First-principles data

We ran r2SCAN meta-GGA on ZrIrCuAl (F-43m) and found that its formation energy is -0.7 eV/atom.